Calculated properties

crystal  symmetry  system  functional  enthalpy of formation [eV/atom]
orthorhombic Al4Th  Imma, orthorhombic  -  BEEF-vdW  -0.30
KBaSrIr  P3m1  -  r2SCAN  -0.07
triclinic Cd2Cs10O7  P-1, triclinic  -  PBE  -1.04
cubic Pb2Pt  Fm-3m, cubic  -  r2SCAN  -0.23
hexagonal BBeIr6Sn5  P-62m, hexagonal  -  r2SCAN  -0.28
monoclinic H2HfO6P2  P21/c, monoclinic  -  r²SCAN+rVV10  -2.35
orthorhombic O5PbSi2  Pmn21, orthorhombic  -  r2SCAN  -2.57
hexagonal SnY2  P63/mmc, hexagonal  -  r2SCAN  -0.66
Rb4HfO4  P-1  -  r2SCAN  -2.22
cubic Al12Mn  Im-3, cubic  -  r2SCAN  -0.07
tetragonal AuPt2Rh2  I4/mmm, tetragonal  -  r2SCAN  0.01
cubic BiTl  Pm-3m, cubic  -  r²SCAN+rVV10  0.10
tetragonal AlMg2Rh2  P4/mmm, tetragonal  -  r2SCAN  -0.73
monoclinic ordered Cs0.5Rb1.5ZnO2  Cm, monoclinic  -  PBE  -1.22
orthorhombic Cl2S2Zn3  Pmmm, orthorhombic  -  r2SCAN  -1.11
hexagonal CsLi4Pt8  P-6m2, hexagonal  -  PBE  -0.46
tetragonal AsGeLaTh  P4/mmm, tetragonal  -  r2SCAN  -1.35
tetragonal ordered MgTe0.25Se0.5S0.25  P-4m2, tetragonal  -  r²SCAN+rVV10  -1.37
orthorhombic IInO  Pmmn, orthorhombic  -  HSE06+D3  -1.17
Pa3In  I4/mmm  -  r²SCAN+rVV10  -0.03
CsGaSe2-mC16  -  -  r²SCAN+rVV10  -1.16
monoclinic Al10C10Ho3Rb  P21/m, monoclinic  -  r2SCAN  -0.37
cubic Al2HeZr6  Fm-3m, cubic  spin polarisation off  r2SCAN  0.06
Hf4RuHg  P4/mmm  -  r²SCAN+rVV10  -0.37
rhombohedral O3PbSn  R-3, rhombohedral  -  r²SCAN+rVV10  -1.66
monoclinic Au2Cd3Pt7  P2/m, monoclinic  -  PBE  -0.15
wurtzite BeSe  P63mc, hexagonal  -  r2SCAN  -0.93
tetragonal LaRu2Si2  I4/mmm, tetragonal  -  r²SCAN+rVV10  -0.94
orthorhombic Er2Ga4IrRh  Amm2, orthorhombic  -  r2SCAN  -0.85
ZnBe2O3  Imm2  -  r2SCAN  -2.47
triclinic BrClNb  P-1, triclinic  -  HSE06+D3  -1.08
trigonal Ba2La2Rh7  P-3m1, trigonal  -  PBE  -0.36